Calculated properties

Calculations on Mg₅LaSb₉Se₉S₁₁ in Cm, #8 with r²SCAN yield an energy of formation of -0.80 eV per atom.